First-principles data

We ran LDA on ordered HfSnS3.5Se0.5 (P3m1, No. 156) and found that its electron effective mass m* is 0.49 m0.
When Fe2Pd3Ni3 (Pmmm, No. 47) is calculated with PBEsol, the cell length a is 3.634 Å, the cell parameter along the b axis is 3.706 Å, the lattice constant c is 7.339 Å, the theoretical density is 10.20 g/cm^3, the mean nearest-neighbour distance is 2.547 Å and the shortest Fe nearest-neighbour distance is 2.525 Å.